According to HSE06, Ga2O5Sr2 (No. 61) has a calculated direct gap E_g^dir of 4.82 eV.
At the r2SCAN+U level, MnO8P2Sn (No. 12) shows a modulus of rigidity of 55 GPa and a tensile modulus of 134 GPa.
At the the RPA on formation and cohesion (on r2SCAN's orbitals) level, AlSi7Ti4 (No. 119) (remark: from hcp Ti) shows a formation energy from exact exchange plus RPA correlation (EXX+RPA) of -0.49 eV atom⁻¹.
In the lab, Cu2SiTe4Zn (I-42m) shows a density of 5.77 g/cm³ (stannite, 300 K, X-ray). At the r2SCAN level, stannite Cu2SiTe4Zn shows a density of 5.71 g/cm^3, a signed distance to the hull of all other phases (positive above) of 12 meV atom⁻¹ and a cohesive energy per atom of 3.10 eV atom⁻¹.
According to r2SCAN, a (111)-oriented Cu5S4 surface (No. 121) has a surface energy σ of 0.54 J/m².
According to r2SCAN, Pr2Sm3Sn4 (No. 14) has a volume of 30.7 Å^3/atom.
At the r2SCAN+DMFT at 600 K with a fixed double counting, paramagnetic level, C6Ti5V (No. 12) shows a PM-state E_gap (DMFT) of 0.0 eV, a mass enhancement m*/m from DFT+DMFT of 1.09, a DMFT electronic specific heat coefficient per formula unit of 6.8 mJ/(mol K²), a maximum DMFT instantaneous local moment √⟨m_z²⟩ of 1.68 μB and a maximum single-axis long-lived local moment of the paramagnetic phase from DMFT of 0.09 μB.
According to r2SCAN, Pd15Sn4V (No. 123) has a formation enthalpy of -0.45 eV atom⁻¹.
At the HSE06 level, Ag2CdO4Si (No. 82) shows a net spin moment of 0.00 Bohr magnetons per atom.
At the r2SCAN+rVV10 level, Cl6Rb2Tc (No. 225) shows a maximum on-site magnetic moment of 2.06 μB, a magnetic polarization J of 0.00 T and a lowest energy among non-FM spin configurations, referenced to FM of -10 meV per magnetic atom.
At the HSE06 level, ordered Mg0.5Zn0.5O (No. 156) shows a net spin moment of 0.00 Bohr magnetons per atom.
At the r2SCAN level, a (101)-oriented Pt2Si2Sm surface (No. 129) shows a WF of 3.27 eV.
At the the RPA on formation and cohesion (on r2SCAN's orbitals) level, BaGe2O5 (No. 64) shows a RPA atomization energy per atom of 5.03 eV atom⁻¹ and a formation energy from exact exchange plus RPA correlation (EXX+RPA) of -2.31 eV atom⁻¹.
According to r2SCAN, a (031)-oriented S3Sr surface (No. 41) (remark: may be polar) has a surface energy σ of 0.48 J/m².
According to derived from diffusion Monte Carlo on cohesion (with LDA's fixed nodes) and from the RPA on formation and cohesion (on r2SCAN's orbitals), Mg3Al2Se6 (R3) has a RPA underbinding in the cohesive energy of 0.20 eV atom⁻¹.
At the HSE06 level, CsH2PO2 (Pnma) shows a calculated band gap E_g of 6.75 eV.
At the AFQMC on cohesion (with the RPA's size correction) level, SrZn2N2 (P-3m1) shows an E_coh (AFQMC) of 3.26 eV atom⁻¹ and a fraction of the cohesive energy due to electron correlation of 59.6 %.
At the r2SCAN level, CoFeGaV (No. 216) shows a bulk modulus of 183 GPa.
According to HSE06, Rb7O3F (Cmcm) has a calculated direct gap E_g^dir of 2.34 eV.
According to r2SCAN, CoGeO3 (C2/c) has a modulus of rigidity of 57 GPa and a tensile modulus of 150 GPa.
At the HSE06 level, N4SiSnZn2 (No. 31) shows a net spin moment of 0.00 Bohr magnetons per atom.
According to r2SCAN+DMFT at 600 K, ordered Hf0.25Ti0.75O2 (No. 13) has a magnetic-ion character at the poorer band edge in DMFT, set to 0 if gapless or if a wide band determines the gap of 0.00 %.
At the PBEsol level, cubic Laves phase HfNi2 shows a density of 12.32 g/cm^3, a signed distance to the hull of all other phases (positive above) of 33 meV atom⁻¹ and a total density of states (TDOS) at E_F of 0.65 per eV per atom.
At the r2SCAN level, BeWO4 (P2/c) shows a density of 6.78 g/cm^3, a signed distance to the hull of all other phases (positive above) of 138 meV atom⁻¹ and a cohesive energy per atom of 6.25 eV atom⁻¹.
At the LDA level, AlBiMg14 (No. 187) shows a calculated band gap E_g of 0.00 eV.
At the r2SCAN level, Ti4Ir3 (P-1) shows a modulus of rigidity of 82.8 GPa and a tensile modulus of 221 GPa.
According to r2SCAN, Ce3Fe2Ni7 (No. 166) has a volume of 14.7 Å^3/atom.
According to r2SCAN, CoCu2O4 (No. 12) has a formation enthalpy of -0.77 eV atom⁻¹.
According to r2SCAN, F6MnPb (No. 225) has a density of 4.12 g/cm^3, a signed distance to the hull of all other phases (positive above) of 44 meV atom⁻¹ and a cohesive energy per atom of 4.06 eV atom⁻¹.
At the r2SCAN level, a (01-11)-oriented Co2Ga3 surface (No. 164) shows a WF of 4.45 eV.
According to the RPA on formation and cohesion (on r2SCAN's orbitals), SeS7 (P-1) has a formation energy from exact exchange plus RPA correlation (EXX+RPA) of 0.04 eV atom⁻¹ and a RPA atomization energy per atom of 2.65 eV atom⁻¹.
According to HSE06, As3Mg2PSi2 (No. 5) has a calculated band gap E_g of 1.83 eV.